Calculations on an isolated pair of neutral Ge and Mo atoms (lowest electronic state found, relative to the separate atoms) with scalar-relativistic LDA (remark: not checked against measurements) yield an interaction energy ΔE_int at 0.3 Å of 8488.1 eV, an interaction energy ΔE_int at 0.35 Å of 5706.6 eV, an interaction energy ΔE_int at 0.4 Å of 3944.6 eV, an interaction energy ΔE_int at 0.45 Å of 2834.0 eV, an interaction energy ΔE_int at 0.5 Å of 2087.5 eV and an interaction energy ΔE_int at 0.6 Å of 1097.9 eV.
Calculations on one Ge atom filling a monovacancy 1.8 Å beneath the Ir(100) surface with rev-vdW-DF2 (remark: the real surface reconstructs, unlike this one; metastable, as the impurity lies over 1 eV lower away from the site) yield a Ge height above the topmost atoms of the clean surface of -1.83 angstrom, a shift of Ge from its lattice site of 0.01 angstrom, a nearest-neighbor Ge–Ir distance of 2.63 angstrom, a Bader charge of the germanium atom of 0.77 e and a maximum displacement of the host atoms of 0.04 angstrom.
Calculations on Nb on C's site in 3C-SiC (space group F-43m) (with the pure elements as reservoirs) with HSE06 (remark: a hybrid suits this metal reservoir poorly; not checked against measurements) yield a defect formation energy E^f for a mid-gap Fermi level of 7.36 eV, a thermodynamically stable charge state at EF = E_VBM + Eg/2 of 1 e, a formation energy E_f of the defect with charge +3 for a Fermi level at the top of the valence band of 4.93 eV, a formation energy E_f of the defect with charge +2 for a Fermi level at the top of the valence band of 5.51 eV and a formation energy E_f of the defect with charge +1 for a Fermi level at the top of the valence band of 6.24 eV.
Calculations on interstitial H near the interface of amorphous HfO2 on amorphous InGa3Zn2O8 (6.0 Å into the amorphous HfO2 from interface 2, bonded to 1 O at charge +1, bonded to 2 Hf at charge -1) with HISS (remark: one site in one model; shallow levels aren't counted) yield a stable charge state q for any EF in the a-InGa3Zn2O8 gap of 1 e.
Calculations on the gas-phase reaction TeMeI → TeMe + I with a collision-limit estimate on ωB97M(2)//PBE0-D3(BJ) (remark: not checked against measurements; spin-orbit coupling is treated only roughly) yield a log10 k∞ (s⁻¹), upper bound, 200 °C of -2.8, a log10 k∞ (s⁻¹), upper bound, 300 °C of 0.3 and a log10 k∞ (s⁻¹), upper bound, 400 °C of 2.6.
Calculations on a short-circuited thin-film capacitor of (001)-oriented P4mm PbTiO3 contacted by the SrO planes of two SrRuO3(001) electrodes (25 cation layers, TiO2-terminated, cubic perovskite SrRuO3 strained to match the film, abrupt interfaces, single domain) with PBEsol on r²SCAN+rVV10 geometries (remark: the same calculation in HSE06 missed its lab check; sensitive to spin; carriers spilled into the film in r2SCAN+rVV10, so barriers and fields reflect a pinned band edge, not the interface) yield a Schottky barrier for electrons ΦBn (P away from the contact) of 1.36 eV, a conduction-band offset from the electrode Fermi level (P toward the interface) of -0.31 eV, a hole SBH at the interface on the tail side of the polarization vector of 0.25 eV and a p-type Schottky barrier with polarisation pointing towards the interface of 1.92 eV.
With rev-vdW-DF2//r²SCAN+rVV10, we obtain for the reaction HfCl4 → HfCl4* (between the inhibitors) at a full inhibitor layer of (dimethylamino)trimethylsilane (bound by SiMe3(NMe2) → SiC5H14N* + ½ H2; 2.0 per nm²) on clean Mo(110) (1.54 nm² supercell) (remark: not checked against measurements; the inhibitors move aside, over an unknown barrier; the top may be a constrained point on the way into the layer) an apparent barrier (transition state vs. separated reactants) of -0.11 eV and an activation energy Ea referenced to the adsorbed state of 0.26 eV.
Calculations on NH2 adsorbed on GaN(0001), with NH2 on three in four of the top Ga atoms and NH3 on the rest (adsorbed as the whole molecule, 0.95 per square nanometre) with r²SCAN+rVV10 (remark: the slab has an unscreened polarization field) yield a N-H(surf)···N hydrogen bond length (shortest, H···N) of 2.19 angstrom and a largest change in d(N–H) from the free to the adsorbed molecule of -0.001 angstrom.
With ωB97M-V//ωB97X-D3(BJ), we obtain for Ir⁺ formation from Ir(NO)⁺ via NO loss in the gas phase (remark: not checked against measurements; unsure, as CCSD(T) disagrees; includes a large, rough spin-orbit shift; the double hybrid and the other functionals disagree; a ground state's spin is unsure) a reaction energy for dissociation at 0 K of 3.15 eV.
With detailed balance with unit sticking on optB88-vdW//rev-vdW-DF2, we obtain for Al(N(CH3)2)2(acac) adsorbed on Al-terminated θ-CuAl2(001) (acac: acetylacetonate) (remark: the same calculation in rev-vdW-DF2 missed its lab check on binding energies) a log10 of the desorption rate constant in s⁻¹ at 200 °C of -9.5, a log10 of the desorption rate constant in s⁻¹ at 300 °C of -4.2 and a log10 of the desorption rate constant in s⁻¹ at 400 °C of -0.5.
With harmonic transition-state theory on rev-vdW-DF2, we obtain for the reaction BBB* → B2* + B* on Ru/Si-terminated CsCl-type RuSi(110) (remark: this method missed its lab check on barriers; the surface itself rearranges; the saddle has no imaginary mode on a rigid slab) a 200 °C forward rate constant, log10(k/s⁻¹) of 0.3, a 300 °C forward rate constant, log10(k/s⁻¹) of 2.6 and a 400 °C forward rate constant, log10(k/s⁻¹) of 4.2.
With r²SCAN, we obtain for Ti on W's site in amorphous WSi2 (mean over sites) (remark: a learned potential made the glass) a Ti Bader charge of 1.25 e, a Bader atomic volume of Ti of 9.5 Å3, an on-site magnetic moment of Ti of 0.0 μB and a NN distance around Ti of 2.47 angstrom.
Calculations on W on the Zn site in IGZO (space group R3m, rhombohedral) (ordered host, 1×10²⁰ defects per cm³ in charge state +4, excluding free-carrier scattering) with r²SCAN + T-matrix and Boltzmann transport (remark: this method missed its lab check on dopants that give free carriers; the defect's scattering is probably a little low; the real, disordered material conducts heat much less well) yield a ⟨τph-def⁻¹⟩ at 0.5 THz of 0.13 ns⁻¹, a ⟨τph-def⁻¹⟩ at 1 THz of 2.4 ns⁻¹, a ⟨τph-def⁻¹⟩ at 1.5 THz of 17 ns⁻¹, a ⟨τph-def⁻¹⟩ at 2 THz of 130 ns⁻¹, a ⟨τph-def⁻¹⟩ at 3 THz of 150 ns⁻¹ and a ⟨τph-def⁻¹⟩ at 4 THz of 180 ns⁻¹.
Calculations on WO(C2H5)F3 on the (110) surface of tungsten with rev-vdW-DF2 (remark: this method missed its lab check) yield a reaction energy of formation from solid tungsten and the gases CH4, HF, H2O and H2 of -3.14 eV.
Calculations on tetragonal Mo2B (space group I4/mcm) (r2SCAN structure) with LAK (remark: the lattice has imaginary phonons at 295 K in one or more functionals) yield an average carrier speed at the Fermi level of 5.39 ×10⁵ m/s.
Calculations on the gas-phase reaction [ZnCl(NEt2)]2 → 2 ZnCl(NEt2) with a collision-limit estimate on PBE0-D3(BJ) (remark: not checked against measurements) yield a log10 k∞ (s⁻¹), upper bound, 200 °C of 1.5, a log10 k∞ (s⁻¹), upper bound, 300 °C of 4.7 and a log10 k∞ (s⁻¹), upper bound, 400 °C of 6.9.
Calculations on the gas-phase dissociation Zn(OH)(hfac) → Zn(hfac) + OH (hfac: hexafluoroacetylacetonato) with r²SCAN-D4//ωB97X-D3(BJ) (remark: not checked against measurements) yield a bond dissociation energy (BDE) at 0 K of 3.98 eV.
Calculations on solid Al(iPr-guan)3 (molecular crystal, space group P-1, Z = 2 in the primitive cell, hypothetical structure based on the In analogue) with r²SCAN-D4//rev-vdW-DF2 (remark: the same calculation in rev-vdW-DF2 missed its lab check on differences between like compounds; melting and decomposition are ignored; this method overstates metal-organics' vapor pressures, on average over tenfold) yield a decimal logarithm of the saturated vapour pressure in Pa at 25 °C of -5.0, a decimal logarithm of the saturated vapour pressure in Pa at 200 °C of 3.2, a decimal logarithm of the saturated vapour pressure in Pa at 250 °C of 4.5, a decimal logarithm of the saturated vapour pressure in Pa at 300 °C of 5.5 and a sublimation temperature at 1 Torr vapor pressure of 440 K.
Calculations on Mo((CH3)3CN)2(N(CH3)2)2 adsorbed on Si-terminated hexagonal MoSi2(10-11) with r²SCAN+rVV10//rev-vdW-DF2 (remark: the same calculation in rev-vdW-DF2 missed its lab check on binding energies; some starts fell apart, so it may be short-lived) yield a harmonic ΔG_ads at 200 °C, 10 Pa of -0.76 eV, a harmonic ΔG_ads at 300 °C, 10 Pa of -0.35 eV and a harmonic ΔG_ads at 400 °C, 10 Pa of 0.05 eV.
Calculations on one layer of pseudomorphic Zn on Cu(100) with RPBE (remark: the added element's arrangement is assumed) yield a work function of 4.19 eV.
Calculations on gaseous Si(CF3)Cl3 (name: trichloro(trifluoromethyl)silane) with B2GP-PLYP-D3(BJ)//ωB97X-D3(BJ) yield an EA (adiabatic) of 0.84 eV.
Calculations on the reaction Si-C + NH3 → Si-NH2 + H-C of one molecule with one Si-C bond in amorphous silicon oxycarbide with 9% C and no H (modelled as Si42C10O64) (at one 1.96 Å bond picked for a low product, with the attacked Si bonded to 3 O and 1 C, and the leaving C to 4 Si at angles of 105°, 106° and 127° to the bond) with r²SCAN+rVV10 (remark: the glass is a bond-switching model; the highest of 3 saddles; a higher saddle may lie on the way) yield a ZPE of the transition state minus that of the free gas and the empty glass of 0.08 eV.
Calculations on the metal with the most spin at an O vacancy (charge +1) in amorphous mixed oxide of indium, gallium and zinc in the atomic proportions 1:3:2 with LAK on r²SCAN geometries (remark: not checked against measurements; a learned potential made the glass; the isotropic part lacks core polarization; such forms are almost never the stable ones; some sites may ionize in a larger cell) yield an isotropic ¹¹⁵In hyperfine coupling (mean over 10 sites where that is In) of 3329 MHz, a minimum isotropic ¹¹⁵In hyperfine coupling constant among 10 sites where that atom is In of 2190 MHz, a maximum isotropic ¹¹⁵In hyperfine coupling constant among 10 sites where that atom is In of 4731 MHz, a scatter (1σ) of the isotropic ¹¹⁵In hyperfine coupling (over 10 sites where that is In) of 864 MHz, an isotropic ¹¹⁵In hyperfine coupling (mean over the 5 sites where it's bonded to 4 O) of 3800 MHz and an isotropic ¹¹⁵In hyperfine coupling (mean over the 4 sites where it's bonded to 5 O) of 2830 MHz.
Calculations on the reaction H2O(g) → O(surface) + H2(g) on initially bare Al(110), after adsorbing 13.3 O per nm² (0.90 nm² cell) with r²SCAN+rVV10 (remark: this method missed its lab check; a rebuilt layer, which a real surface needn't reach) yield an avg. reaction energy, zero to current coverage of -2.44 eV.